Relaxed structures from a DFT study of the etch step SF6(g) → 2 F (each on 2 Ru) + SF4 (on 1 Ru), where the SF4 is held only through its F, with no bond from its S to the surface (SF6 breaking its S-F bond) on bare Ru(10-10)

They can include metastable forms and reference structures, such as a clean host or a free molecule. Learned potentials proposed many of the starting structures, and made any amorphous part.

A slab (F6Ru64S), relaxed in r2SCAN+rVV10 with the first 32 atoms held:
71
Lattice="10.788 0 0 -5.394 8.5036 0 0 0 25" pbc="T T F"
Ru 0 1.063 6
Ru 2.697 1.063 6
Ru 5.394 1.063 6
Ru 8.091 1.063 6
Ru -2.697 5.315 6
Ru 0 5.315 6
Ru 2.697 5.315 6
Ru 5.394 5.315 6
Ru -1.349 3.189 6.779
Ru 1.349 3.189 6.779
Ru 4.046 3.189 6.779
Ru 6.743 3.189 6.779
Ru -4.045 7.441 6.779
Ru -1.348 7.441 6.779
Ru 1.349 7.441 6.779
Ru 4.046 7.441 6.779
Ru 1.349 1.063 8.336
Ru 4.045 1.063 8.336
Ru 6.743 1.063 8.336
Ru 9.44 1.063 8.336
Ru -1.349 5.315 8.336
Ru 1.349 5.315 8.336
Ru 4.046 5.315 8.336
Ru 6.743 5.315 8.336
Ru 0 3.189 9.114
Ru 2.697 3.189 9.114
Ru 5.394 3.189 9.114
Ru 8.091 3.189 9.114
Ru -2.697 7.441 9.114
Ru 0 7.441 9.114
Ru 2.697 7.441 9.114
Ru 5.394 7.441 9.114
Ru 0 1.063 10.7
Ru 2.696 1.064 10.699
Ru 5.393 1.062 10.699
Ru 8.091 1.063 10.699
Ru -2.698 5.314 10.699
Ru 0 5.315 10.698
Ru 2.697 5.315 10.699
Ru 5.395 5.314 10.7
Ru -1.348 3.189 11.466
Ru 1.348 3.19 11.467
Ru 4.045 3.189 11.467
Ru 6.742 3.188 11.467
Ru -4.045 7.441 11.475
Ru -1.352 7.441 11.476
Ru 1.349 7.441 11.471
Ru 4.047 7.441 11.476
Ru 1.349 1.067 13.008
Ru 4.047 1.066 13.011
Ru 6.742 1.065 13.012
Ru 9.437 1.067 13.01
Ru -1.347 5.311 13.011
Ru 1.349 5.313 13.011
Ru 4.044 5.311 13.01
Ru 6.743 5.311 13.007
Ru 0 3.19 13.695
Ru 2.697 3.189 13.696
Ru 5.394 3.188 13.696
Ru 8.09 3.189 13.696
Ru -2.688 7.441 13.691
Ru 0.004 7.44 13.692
Ru 2.692 7.441 13.693
Ru 5.386 7.441 13.69
F 5.563 7.466 16.404
F -2.982 7.436 16.472
F 6.651 5.55 16.769
S -4.138 6.961 17.457
F -4.141 8.386 18.121
F 5.496 6.502 18.418
F -3.059 6.473 18.487

A slab (F6Ru64S), relaxed in r2SCAN+rVV10 with the first 32 atoms held:
71
Lattice="10.788 0 0 -5.394 8.5036 0 0 0 25" pbc="T T F"
Ru 0 1.063 6
Ru 2.697 1.063 6
Ru 5.394 1.063 6
Ru 8.091 1.063 6
Ru -2.697 5.315 6
Ru 0 5.315 6
Ru 2.697 5.315 6
Ru 5.394 5.315 6
Ru -1.349 3.189 6.779
Ru 1.349 3.189 6.779
Ru 4.046 3.189 6.779
Ru 6.743 3.189 6.779
Ru -4.045 7.441 6.779
Ru -1.348 7.441 6.779
Ru 1.349 7.441 6.779
Ru 4.046 7.441 6.779
Ru 1.349 1.063 8.336
Ru 4.045 1.063 8.336
Ru 6.743 1.063 8.336
Ru 9.44 1.063 8.336
Ru -1.349 5.315 8.336
Ru 1.349 5.315 8.336
Ru 4.046 5.315 8.336
Ru 6.743 5.315 8.336
Ru 0 3.189 9.114
Ru 2.697 3.189 9.114
Ru 5.394 3.189 9.114
Ru 8.091 3.189 9.114
Ru -2.697 7.441 9.114
Ru 0 7.441 9.114
Ru 2.697 7.441 9.114
Ru 5.394 7.441 9.114
Ru 0 1.064 10.7
Ru 2.697 1.064 10.699
Ru 5.394 1.062 10.699
Ru 8.092 1.063 10.699
Ru -2.698 5.314 10.699
Ru 0 5.316 10.699
Ru 2.697 5.315 10.699
Ru 5.395 5.314 10.7
Ru -1.348 3.189 11.466
Ru 1.349 3.19 11.467
Ru 4.045 3.189 11.467
Ru 6.742 3.187 11.467
Ru -4.044 7.441 11.474
Ru -1.352 7.44 11.475
Ru 1.35 7.441 11.471
Ru 4.047 7.441 11.476
Ru 1.349 1.067 13.008
Ru 4.047 1.066 13.011
Ru 6.743 1.065 13.012
Ru 9.437 1.067 13.01
Ru -1.347 5.311 13.011
Ru 1.348 5.313 13.011
Ru 4.044 5.311 13.01
Ru 6.743 5.311 13.007
Ru 0 3.189 13.696
Ru 2.696 3.188 13.696
Ru 5.395 3.189 13.697
Ru 8.091 3.189 13.696
Ru -2.688 7.441 13.69
Ru 0.003 7.441 13.692
Ru 2.693 7.44 13.694
Ru 5.387 7.442 13.689
F 5.575 7.51 16.403
F -2.975 7.344 16.489
F 6.546 5.524 16.732
S -4.167 6.918 17.453
F -4.092 8.325 18.149
F 5.433 6.507 18.393
F -3.129 6.343 18.48

A slab (F6Ru64S, net moment 0.1 μB), relaxed in r2SCAN+rVV10 with the first 32 atoms held:
71
Lattice="10.788 0 0 -5.394 8.5036 0 0 0 25" pbc="T T F"
Ru 0 1.063 6
Ru 2.697 1.063 6
Ru 5.394 1.063 6
Ru 8.091 1.063 6
Ru -2.697 5.315 6
Ru 0 5.315 6
Ru 2.697 5.315 6
Ru 5.394 5.315 6
Ru -1.349 3.189 6.779
Ru 1.349 3.189 6.779
Ru 4.046 3.189 6.779
Ru 6.743 3.189 6.779
Ru -4.045 7.441 6.779
Ru -1.348 7.441 6.779
Ru 1.349 7.441 6.779
Ru 4.046 7.441 6.779
Ru 1.349 1.063 8.336
Ru 4.045 1.063 8.336
Ru 6.743 1.063 8.336
Ru 9.44 1.063 8.336
Ru -1.349 5.315 8.336
Ru 1.349 5.315 8.336
Ru 4.046 5.315 8.336
Ru 6.743 5.315 8.336
Ru 0 3.189 9.114
Ru 2.697 3.189 9.114
Ru 5.394 3.189 9.114
Ru 8.091 3.189 9.114
Ru -2.697 7.441 9.114
Ru 0 7.441 9.114
Ru 2.697 7.441 9.114
Ru 5.394 7.441 9.114
Ru 0 1.063 10.699
Ru 2.697 1.062 10.699
Ru 5.394 1.063 10.699
Ru 8.091 1.064 10.699
Ru -2.697 5.315 10.699
Ru -0.001 5.315 10.698
Ru 2.697 5.315 10.699
Ru 5.394 5.315 10.698
Ru -1.348 3.189 11.469
Ru 1.348 3.188 11.469
Ru 4.046 3.188 11.469
Ru 6.742 3.189 11.469
Ru -4.046 7.441 11.469
Ru -1.348 7.441 11.469
Ru 1.348 7.441 11.469
Ru 4.046 7.441 11.469
Ru 1.349 1.063 13.012
Ru 4.045 1.063 13.012
Ru 6.743 1.063 13.012
Ru 9.439 1.063 13.012
Ru -1.348 5.314 13.011
Ru 1.346 5.314 13.005
Ru 4.048 5.315 13.006
Ru 6.742 5.314 13.011
Ru -0.002 3.188 13.693
Ru 2.697 3.194 13.695
Ru 5.396 3.188 13.693
Ru 8.091 3.189 13.694
Ru -2.697 7.44 13.694
Ru -0.002 7.442 13.693
Ru 2.696 7.435 13.694
Ru 5.396 7.442 13.693
F 2.885 4.197 16.631
F 2.848 6.432 16.614
F 0.939 5.283 16.709
S 2.26 5.312 17.565
F 3.587 5.341 18.409
F 1.679 4.195 18.507
F 1.642 6.424 18.489
